{"compound": "short-circuited VN(111)/GaN(0001)/VN(111) capacitor with a wurtzite film and V-terminated electrodes", "system": "8 cation planes thick, rock-salt VN strained to fit the film, single domain", "method": "r²SCAN+rVV10", "remark": "not checked against measurements", "lower principal misfit strain in the electrode fitted to the film (+ tensile, − compressive) [%]": -3.2, "maximum principal strain of the electrode matched to the film (tensile positive) [%]": -3.2}
{"compound": "a shorted capacitor of wurtzite Al0.86B0.14N (0001) between Ti(0001) electrodes", "system": "8 cation planes thick, ordered alloy with zigzag chains of the rarer cation, hcp Ti strained to fit the film, single domain", "method": "r²SCAN+rVV10", "remark": "not checked against measurements", "lower principal misfit strain in the electrode fitted to the film (+ tensile, − compressive) [%]": 3.5, "maximum principal strain of the electrode matched to the film (tensile positive) [%]": 3.8}
{"compound": "a shorted capacitor of polar (Pca21) ZrO2 (001) between Mo(110) electrodes", "system": "10 cation planes thick, bcc Mo strained to fit the film, abrupt single-domain model, polarization counted from cubic fluorite", "method": "r²SCAN+rVV10", "remark": "not checked against measurements", "lower principal misfit strain in the electrode fitted to the film (+ tensile, − compressive) [%]": 1.2, "maximum principal strain of the electrode matched to the film (tensile positive) [%]": 3.0}
{"compound": "short-circuited capacitor of tetragonal P4mm KNbO3(001) with VN(001) electrodes", "system": "17 cation planes thick, ending in KO, rock-salt VN strained to fit the film, started as one domain", "method": "r²SCAN+rVV10", "remark": "not checked against measurements", "lower principal misfit strain in the electrode fitted to the film (+ tensile, − compressive) [%]": -3.1, "maximum principal strain of the electrode matched to the film (tensile positive) [%]": -3.1}